At the DFT-HSE06 level, nickel replacing hafnium in zircon-type hafnium orthosilicate (spin state with total moment 2 μB for defect charge 0 and 3 μB for defect charge -1) (remark: such energies were too low in their lab check) shows a vertical optical emission energy, conduction band to defect, charge 0 before capture of 1.00 eV and a vertical optical transition energy for hole ionization at q = 0 of 6.25 eV. According to LAK on r²SCAN+rVV10 geometries, Zn_In-substituted γ-InSe (R3m) at an Zn fraction of 6.25% on the In site, 1.1×10²¹ cm⁻³ (bulk layered crystal, periodic neutral dopants, site beside 3 Se and 1 In (lower half of its layer, along z), undoped r2SCAN+rVV10 lattice, site symmetry 3m, no SOC) (remark: not checked against measurements; another form is close in energy, and other methods may prefer it) has a CBM weight on Zn of 1.2 % and a conduction band edge spin splitting (minority minus majority) of 0.014 eV. According to DFT-r2SCAN, scandium replacing silicon complexed with oxygen replacing carbon in 4H-carborundum (4H polytype, charge -1, Cs symmetry, atom: the defect's O, with 2 Si and 1 Sc as neighbours) has a highest local vibrational mode (LVM) frequency with only this atom allowed to move of 789 cm⁻¹, an Einstein-oscillator wavenumber ν̃_E for one atom vibrating along its second-stiffest axis in an otherwise rigid lattice of 545 cm⁻¹ and an Einstein-oscillator wavenumber ν̃_E for one atom vibrating along its axis of smallest force constant in an otherwise rigid lattice of 331 cm⁻¹. At the DFT-r2SCAN level, interstitial Au in Aurivillius-phase SrBi2Ta2O9 (Cmc21) shows a Bader charge of the Au atom in charge state +5 of 1.07 e, a Bader charge of the Au atom in charge state +3 of 1.14 e, a Bader charge of the Au atom in charge state +1 of 0.33 e and a Bader charge of the Au atom in charge state -1 of -0.47 e. At the HSE06 ΔSCF on r²SCAN+rVV10 geometries level, a C atom (bonded to 3 H and O) of intact adsorbed MeOH on fluorinated anatase TiO₂(101) slab with F densities of 5.2 nm⁻² (terminal) and 5.2 nm⁻² (bridging) (surface coverage 0.86 nm⁻²) (remark: its lab check passed, but had no case like this) shows a C 1s core-level binding energy (CLBE, from the surface's pre-adsorption vacuum level, aligned to one measured peak) of 293.08 eV. According to r²SCAN on HSE06 geometries, a lithium interstitial complexed with magnesium replacing silicon in quartz (silicon dioxide) (P3₂21) (charge 0, spin 1/2, about C1 symmetry, nucleus: O with 2 Si at 1.59 to 1.63 Å, 2.53 Å from the atom with the most spin) has a ¹⁷O NQCC of -4.84 MHz and an integrated spin magnetization in the atom's Voronoi volume of 0.051 electrons. At the rev-vdW-DF2//r²SCAN+rVV10 level, TiBr₄ on Si(111) terminated by one H atom per surface Si atom (0.87 intact molecules per nm²) (remark: not checked against measurements) shows an E_ads (negative for stable adsorption) of -0.36 eV. At the PBEsol ΔSCF on r²SCAN+rVV10 geometries level, an Al atom (bonded to 3 Cl, and to 2 O of the surface) of intact adsorbed AlCl3 on bare amorphous Al2O3 (coverage 0.90 per nm²) (remark: its lab check passed, but had no case like this; one small patch, and a learned potential made the glass; partly dissociated, with a bond stretched by over 18%; its calibration, in a metal, may not carry over; a bond of the surface opens) shows an Al 2p3/2 core-level binding energy (CLBE, from the surface's pre-adsorption vacuum level, aligned to one measured peak) of 80.86 eV. At the r²SCAN-D4/SMD//B3LYP-D4 level, the attack of the HO₂⁻ anion on the Si-N bond of the silicon nitride model cluster Si(NH₂)(OH)₂-N(SiH₃)₂ in aqueous solution, cleaving it with the O-O bond of the anion preserved (1 M etchant, 3 more waters treated explicitly, associative channel) (remark: this method missed its lab check) shows a Gibbs free energy of the reactant complex relative to the separated reactants at 25 °C of -18.4 kJ mol⁻¹, a Gibbs free energy change at 25 °C from the separated reactants to transition state 1 (Si-O bond-forming step) of 35.1 kJ mol⁻¹, a free-energy difference at 25 °C (first intermediate, an adduct, minus separated reactants) of 16.1 kJ mol⁻¹, a free energy of the hydrogen-transfer transition state TS2 with respect to the isolated reactants at 25 °C of 20.2 kJ mol⁻¹, a G_rel of intermediate 2 (adduct, 25 °C, reference: reactants at infinite separation) of 1.7 kJ mol⁻¹ and a Gibbs free energy of TS3 (Si-O bond formation) relative to the separated reactants at 25 °C of 33.0 kJ mol⁻¹. According to PBE0-D3(BJ) on r²SCAN+rVV10 geometries, the reaction Si-N + HCl → Si-Cl + H-N of one molecule with one Si-N bond in SiN:H (Si-rich, amorphous, H content 13 at.%, model Si₅₂N₅₆H₁₆) (attack at the Si of one SiN4 unit, 1.71 Å bond taken as typical, leaving N shared by 3 Si at 105° and 117° to this bond) (remark: barely checked against measurements; the glass is a bond-switching model; probably about 0.2 eV too low, to judge by coupled cluster on molecules; the attacked bond doesn't fully break) has a ΔE‡ (relative to the separated gas molecule and glass) of 2.04 eV and a barrier height from the molecule's lowest-energy configuration adjacent to the bond of 2.25 eV. At the DFT-r2SCAN level, Sc at the Mo(001)/TiN(001) coincidence interface (0.79 nm² of interface per solute atom, surface cell ratio 8:9, relative rotation 45°, residual TiN strain -0.7% / -0.7%) (remark: not checked against measurements; an idealized interface, with no sites tried inside the TiN) shows a fracture-surface segregation energy of a solute from a substitutional site in bulk Mo to the TiN fracture surface, negative if bound of 1.59 eV. According to r²SCAN ΔSCF, an O atom (of a hydroxyl; neighbours Ga at 1.92 Å (which has 4 O), Ga at 2.17 Å (5 O), In at 2.37 Å (6 O); H at 0.994 Å; 0.99 Å from the defect) at interstitial H (charge +1; as a hydroxyl; nearest metals Ga at 2.2 Å, Ga at 2.5 Å, In at 2.7 Å, In at 2.8 Å and Ga at 2.8 Å) in amorphous oxide of In and Ga in the atomic ratio 2:1 (remark: a learned potential made the glass; without the cell's charged background, about 0.2 eV higher per unit of positive charge) has an O 1s core-level binding energy shift relative to the O average in the defect-free film of 1.64 eV. At the RPBE//rev-vdW-DF2 level, *MoO₂I₂ → *MoOI₂ + *O on Mo(321) predosed with silicon to 5.4 atoms nm⁻² (supercell area of 1.11 nm²) (remark: it may split as it lands) shows a reaction barrier measured from the adsorbed reactant of 0.38 eV. At the DFT-HSE06 level, Pt on Zn's site in wurtzite ZnO (P63mc) (net spin 2 μB at charge +2 and 1 μB at charge +1) (remark: the spin is unsure) shows a ΔQ (+2/+1) of 5.30 amu^½ Å and a maximum ionic displacement between the +2 and +1 charge states of 0.26 Å. At the DD-PBE0 on HSE06 geometries level, the magnesium–vacancy pair in diamond (carbon) (charge -1, spin 3/2, about C2h symmetry, nucleus: Mg with 6 C at 2.06 to 2.09 Å, part of the defect, 2.08 Å from the atom with the most spin) (remark: the ground state is unsure) shows a ²⁵Mg nuclear quadrupole coupling constant of 24.8 MHz and an integrated spin magnetization in the atom's Voronoi volume of 0.115 electrons. At the PBEsol on rescaled r²SCAN geometries level, an added boron atom in amorphous TiN (in one cell, at the most stable site, with nearby atoms N 1.49, Ti 2.14, Ti 2.23, Ti 2.33, Ti 2.38, Ti 2.56, Ti 2.73 Å away, without zero-point energy) (remark: not checked against measurements; the glass itself settled at a site, which makes this unsure; a most stable site has a host atom moved to another place, and a lower one may have been missed; a learned potential made the glass) shows an E_s at the most stable site per atom (α-rhombohedral B reference) of -0.12 eV.